Calculated properties

At the HSE06 level, the Be-Sc pair (BeSi–ScSi) in 4H-SiC (4H polytype, charge 0, spin 1/2, on the quasi-cubic site of Si and the quasi-cubic site of Si, about C1 symmetry, nucleus: Be with 4 C at 1.76 to 1.91 Å, part of the defect, 1.91 Å from the atom with the most spin) shows a principal ⁹Be hyperfine value (smallest in size) of 1.06 MHz, a principal ⁹Be hyperfine value (middle in size) of 2.80 MHz and a principal ⁹Be hyperfine value (largest in size) of -3.28 MHz.
According to HSE06, the Be-Mg pair (BeGa–MgGa) in wurtzite GaN [P63mc] (charge -1, spin 1/2, about C1 symmetry, nucleus: Be with 4 N at 1.79 to 1.83 Å, part of the defect, 1.83 Å from the atom with the most spin) has a principal ⁹Be hyperfine value (smallest in size) of 2.59 MHz, a principal ⁹Be hyperfine value (middle in size) of 5.19 MHz and a principal ⁹Be hyperfine value (largest in size) of 5.94 MHz.